Calculated properties

crystal & symmetry & system & theory & remark & only stable charge state [e] \\
\hline
rutile TiO$_{2}$ & - & germanium atom occupying a titanium lattice site (Ge$_{Ti}$) & r2SCAN with HSE06 band edges & a further charge may be stable & 0.00 \\
InAl$_{3}$P$_{4}$ & P-43m, no. 215 & gadolinium atom occupying an aluminum lattice site (Gd$_{Al}$), an ordered alloy & r2SCAN with HSE06 band edges & - & 0.00 \\
Bi$_{3}$SbTe$_{6}$ & R-3m, no. 166 & sulfur atom occupying a tellurium lattice site (S$_{Te}$), an ordered alloy, on the 6c site with 3 Bi neighbours at a mean 3.07 Å & HSE06 & this method missed its lab check & 0.00 \\
tetragonal BaTiO$_{3}$ & P4mm, no. 99 & strontium atom occupying a barium lattice site (Sr$_{Ba}$) & HSE06 & the perfect host is probably unstable at 0 K; a further charge may be stable & 0.00 \\
monoclinic As$_{2}$Se$_{3}$ & - & bismuth atom occupying an arsenic lattice site (Bi$_{As}$), on the 4e site with 3 Se neighbours at a mean 2.43 Å & HSE06 & - & 0.00 \\
BiSbTe$_{3}$ & P2/m, no. 10 & selenium atom occupying a tellurium lattice site (Se$_{Te}$), an ordered alloy, on the 1e site with 2 Sb + 4 Bi neighbours at a mean 3.23 Å & DD-RSH-CAM & this method missed its lab check & 0.00 \\
Ga$_{7}$AlAs$_{8}$ & F-43m, no. 216 & boron atom occupying a gallium lattice site (B$_{Ga}$), an ordered alloy, on the 4a site with 4 As neighbours at a mean 2.46 Å & HSE06 & - & 0.00 \\
MgZn$_{3}$Se$_{4}$ & P-43m, no. 215 & beryllium atom occupying a zinc lattice site (Be$_{Zn}$), an ordered alloy & r2SCAN with HSE06 band edges & - & 0.00 \\
rhombohedral Bi2Se3 & R-3m & La on Bi's site & r2SCAN+rVV10 with HSE06 band edges & this method missed its lab check & 0.00 \\
MgZn$_{7}$Se$_{8}$ & F-43m, no. 216 & manganese atom occupying a magnesium lattice site (Mn$_{Mg}$), an ordered alloy & HSE06 & this method missed its lab check & 0.00 \\
BN & F-43m & Sc on B's site & HSE06 & - & 0.00 \\
galena (PbS) & Fm-3m & interstitial Ar & HSE06 & a lower state may be missing; this method missed its lab check & 0.00 \\
rutile GeO2 & P42/mnm & Sn on Ge's site & DD-RSH-CAM & a charge may not be stable; a further charge may be stable & 0.00 \\